Calculated properties

Formula  Space group  System  Theory  Shortest interatomic distance to Ti at the core in charge state 0 [Å]  Löwdin charge on Ti at the dislocation core in charge state 0 [e]  Distance of the lowest-energy site from the dislocation core centre, charge state 0 [Å]  Percentage excess in Voronoi volume, in the pristine core, at its preferred site in charge state 0 [%]
Si  Fd-3m  Ti on Si's site at the 30° Shockley partial, Burgers vector 1/6⟨112⟩, line along ⟨110⟩, glide plane (111), core structure: glide set, with its core atoms paired along the line, one defect per 15.4 Å of line  r2SCAN  2.45  0.70  1.3  1.1